Q: What does PBEsol+SOC give for intermetallic WCo2 (space group Fd-3m)?
A: The density of states within about 0.2 eV of the Fermi energy is 1.736 states/eV per atom, the largest atomic spin magnetic moment is 0.410 μ_B and the maximum on-site orbital magnetic moment (absolute value) is 0.038 μ_B.

Q: What does PBEsol give for VPd7Ge2 (vanadium palladium germanide) (space group I4/mmm)?
A: The density of states within about 0.2 eV of the Fermi energy is 0.582 states/eV per atom, the spin polarization near the Fermi level is 48.80 % and the largest atomic spin magnetic moment is 1.239 μ_B.

Q: What does r2SCAN-L give for intermetallic LuGa2Al2 (space group I4/mmm) (+1% (001) biaxial strain)?
A: The density of states within about 0.2 eV of the Fermi energy is 0.421 states/eV per atom and the half-trace of the in-plane stress tensor (compression negative) is 1.282 GPa.

Q: What does LDA give for AlB2-type zirconium diboride (uniaxially strained by -1% along [0001])?
A: The density of states within about 0.2 eV of the Fermi energy is 0.109 states/eV per atom, the total energy per atom referenced to zero strain is 1.459 meV atom⁻¹ and the stress along the uniaxial loading direction (positive for tension) is -4.306 GPa.

Task: estimate the PBEsol result for AlIn2AsSb2 (space group F222) (at the lattice parameters of In2AlPSb2).
Answer: density of states within about 0.2 eV of the Fermi energy 0.396 states/eV per atom

Task: estimate the vdW-DF-cx result for intermetallic In2CoNiBi2 (space group R3m) (at the lattice parameters of In2CoNiSb2).
Answer: density of states within about 0.2 eV of the Fermi energy 0.435 states/eV per atom

Task: estimate the LDA result for intermetallic AgAu2CuIn2 (space group P3m1) (at the lattice parameters of NiAu2CuIn2).
Answer: density of states within about 0.2 eV of the Fermi energy 0.235 states/eV per atom

Q: What does optB86b-vdW give for YFeIrSi2 (yttrium iron iridium silicide) (space group I-4m2) (-2% (001) biaxial strain)?
A: The density of states within about 0.2 eV of the Fermi energy is 0.509 states/eV per atom.

Q: What does optB86b-vdW give for RhGe (rhodium germanide) (space group Pnma) (applied [010]–[001] shear of +0.75%)?
A: The density of states within about 0.2 eV of the Fermi energy is 0.485 states/eV per atom, the total energy per atom referenced to zero strain is 0.190 meV atom⁻¹ and the shearing stress (τ) is 0.541 GPa.

Task: estimate the PBEsol+SOC result for Fe3As (iron arsenide) (space group P63/mmc) (parallel spin alignment).
Answer: density of states within about 0.2 eV of the Fermi energy 0.974 states/eV per atom, largest atomic spin magnetic moment 2.013 μ_B and maximum on-site orbital magnetic moment (absolute value) 0.048 μ_B

Task: estimate the LDA result for Sr3C (strontium carbide) (space group Cmme) (under an applied pressure of 2 GPa).
Answer: density of states within about 0.2 eV of the Fermi energy 1.081 states/eV per atom

Task: estimate the PBEsol result for Eu4Sb2O (space group I4/mmm) (remark: doubtful: the average over energy may be far from the value at the Fermi level itself, and can even change the other way).
Answer: density of states within about 0.2 eV of the Fermi energy 1.235 states/eV per atom

Task: estimate the rVV10 result for 1T-SiTe2 (space group P-3m1) (+3% uniaxial strain along [11-20]).
Answer: density of states within about 0.2 eV of the Fermi energy 0.526 states/eV per atom, average Fermi velocity 4.726 10⁵ m/s, total energy per atom referenced to zero strain 2.735 meV atom⁻¹ and stress along the uniaxial loading direction (positive for tension) 0.897 GPa

Q: What does SOGGA give for In2NiIr2Zr3Mg (space group Amm2)?
A: The density of states within about 0.2 eV of the Fermi energy is 0.619 states/eV per atom.

Task: estimate the PBEsol result for intermetallic MnNb4 (space group C2/m).
Answer: density of states within about 0.2 eV of the Fermi energy 0.838 states/eV per atom

Q: What does LDA give for PbZn2SnTe4 (space group Pmmm) (remark: doubtful: the average over energy may be far from the value at the Fermi level itself, and can even change the other way)?
A: The density of states within about 0.2 eV of the Fermi energy is 0.297 states/eV per atom.

Task: estimate the LDA (VWN) result for intermetallic TiNbMo6 (space group P4/mmm) (applied [110]–[001] shear of +4.5%).
Answer: density of states within about 0.2 eV of the Fermi energy 0.613 states/eV per atom

Q: What does PBEsol give for Ga4NP2As (space group P3m1)?
A: The density of states within about 0.2 eV of the Fermi energy is 0.065 states/eV per atom.

Q: What does TPSS give for L12 Pd3Ti (space group Pm-3m) (-2.4% (111) biaxial strain) (remark: doubtful: the average over energy may be far from the value at the Fermi level itself, and can even change the other way)?
A: The density of states within about 0.2 eV of the Fermi energy is 0.526 states/eV per atom and the average Fermi velocity is 2.212 10⁵ m/s.

Q: What does r2SCAN give for intermetallic CrIr2 (space group Cmcm)?
A: The density of states within about 0.2 eV of the Fermi energy is 0.683 states/eV per atom.

Q: What does r2SCAN give for intermetallic CoNi5Cu4 (space group P4/mmm) (uniaxially strained by -1.6% along [100]) (remark: doubtful: the average over energy may be far from the value at the Fermi level itself, and can even change the other way)?
A: The density of states within about 0.2 eV of the Fermi energy is 0.885 states/eV per atom.

Q: What does MS-B86bl give for ZrGe2 (zirconium digermanide) (space group P6222)?
A: The density of states within about 0.2 eV of the Fermi energy is 0.410 states/eV per atom.

Task: estimate the TM result for YCuSi (yttrium copper silicide) (space group P4/nmm) (under an applied pressure of 3 GPa).
Answer: density of states within about 0.2 eV of the Fermi energy 0.383 states/eV per atom

Q: What does MS0 give for intermetallic ZrNi2Cu (space group I4/mmm) (at the lattice parameters of ZrPd2Cu)?
A: The density of states within about 0.2 eV of the Fermi energy is 0.458 states/eV per atom, the average Fermi velocity is 4.238 10⁵ m/s and the largest atomic spin magnetic moment is 0.000 μ_B.

Q: What does WC give for InZnPO (space group Pmc21) (uniaxially strained by -2.25% along [100])?
A: The density of states within about 0.2 eV of the Fermi energy is 0.096 states/eV per atom.

Q: What does HSE06 give for Sc3CoGa3Ge2 (scandium cobalt gallium germanide) (space group P-62m) (uniaxial ε_[1-100] = +1.5%, ε_⊥ = 0)?
A: The density of states within about 0.2 eV of the Fermi energy is 0.211 states/eV per atom, the total energy per atom referenced to zero strain is 2.193 meV atom⁻¹ and the stress along the uniaxial loading direction (positive for tension) is 2.760 GPa.

Q: What does r2SCAN give for TiIr2Ge (titanium iridium germanide) (space group Fm-3m)?
A: The density of states within about 0.2 eV of the Fermi energy is 1.562 states/eV per atom and the average Fermi velocity is 2.018 10⁵ m/s.

Q: What does r2SCAN give for ScTe (scandium monotelluride) (space group P63/mmc) (-0.75% (10-10) biaxial strain)?
A: The density of states within about 0.2 eV of the Fermi energy is 0.580 states/eV per atom, the total energy per atom referenced to zero strain is 0.883 meV atom⁻¹ and the half-trace of the in-plane stress tensor (compression negative) is -0.768 GPa.

Task: estimate the PBEsol result for intermetallic Sr4Ag3Sn (space group Pmm2) (+2% (001) biaxial strain).
Answer: density of states within about 0.2 eV of the Fermi energy 0.703 states/eV per atom and half-trace of the in-plane stress tensor (compression negative) 0.999 GPa

Task: estimate the HSE06 result for MgMoN2 (magnesium molybdenum nitride) (space group R-3m).
Answer: density of states within about 0.2 eV of the Fermi energy 0.247 states/eV per atom and average Fermi velocity 5.281 10⁵ m/s

Task: estimate the HISS result for intermetallic Co2Ag2Ir3 (space group Cm) (+0.8% (001) biaxial strain).
Answer: density of states within about 0.2 eV of the Fermi energy 0.258 states/eV per atom, spin polarization near the Fermi level 15.48 % and largest atomic spin magnetic moment 2.316 μ_B

Task: estimate the LDA result for intermetallic AuZnGa2 (space group Cmcm).
Answer: density of states within about 0.2 eV of the Fermi energy 0.271 states/eV per atom